First-principles data

SrCaCu2Se4 (P4/mmm), -1.5% (100) biaxial strain
functional: PBE
unit cell dimension c: 8.039 Å
crystallographic density D_x: 4.948 g/cc
mean nearest-neighbor separation: 2.625 Å
minimum first-shell distance around Ca: 3.077 Å
longest center-to-vertex distance in the Ca coordination polyhedron: 3.135 Å
strain perpendicular to the (100) plane: 0.857 %

Li2MnCoAs2 (P-4m2), under uniaxial strain of -0.8% in the [100] direction
functional: PBE
remark: doubtful
unit cell dimension c: 6.249 Å
crystallographic density D_x: 5.126 g/cc
mean nearest-neighbor separation: 2.492 Å
minimum first-shell distance around Li: 2.687 Å
longest center-to-vertex distance in the Li coordination polyhedron: 2.837 Å
average Poisson strain: 0.204 %

TaNb2Ru9 (P-3m1), -2.4% (10-10) biaxial strain
functional: PBEsol
unit cell dimension c: 6.513 Å
crystallographic density D_x: 12.74 g/cc
mean nearest-neighbor separation: 2.658 Å
minimum first-shell distance around Nb: 2.658 Å
longest center-to-vertex distance in the Nb coordination polyhedron: 2.748 Å
strain perpendicular to the (10-10) plane: 1.926 %

Pt5SSe6Te3 (P3m1)
functional: r2SCAN+D3(BJ)
remark: doubtful
unit cell dimension c: 26.10 Å

In2GaBAs4 (I-4), +2% (100) biaxial strain
functional: PBEsol
unit cell dimension c: 11.27 Å
crystallographic density D_x: 5.549 g/cc
mean nearest-neighbor separation: 2.296 Å
minimum first-shell distance around As: 2.118 Å
longest center-to-vertex distance in the As coordination polyhedron: 2.121 Å
strain perpendicular to the (100) plane: -1.928 %

In2Ga2SeTe3 (Fmm2), under uniaxial strain of +4.5% in the [010] direction
functional: PBE
remark: doubtful
unit cell dimension c: 11.94 Å

trigonal tellurium, -1.5% (10-10) biaxial strain
functional: PBE
unit cell dimension c: 5.868 Å
crystallographic density D_x: 6.115 g/cc
mean nearest-neighbor separation: 2.887 Å
minimum first-shell distance around Te: 2.883 Å
longest center-to-vertex distance in the Te coordination polyhedron: 2.894 Å
strain perpendicular to the (10-10) plane: 1.867 %
lab value: unstrained Te (hexagonal, helical chains, P3121): a = 4.45, c = 5.95 Å (295 K); unstrained Te (hexagonal-rhombohedral, P3121): density 6.24 g/cm³ (293 K)

W2TaReS8 (P-6m2), under uniaxial strain of -1% in the [11-20] direction
functional: PBE+D3(BJ)
unit cell dimension c: 23.90 Å
crystallographic density D_x: 7.792 g/cc
mean nearest-neighbor separation: 2.412 Å
minimum first-shell distance around W: 2.412 Å
longest center-to-vertex distance in the W coordination polyhedron: 2.424 Å
average Poisson strain: 0.213 %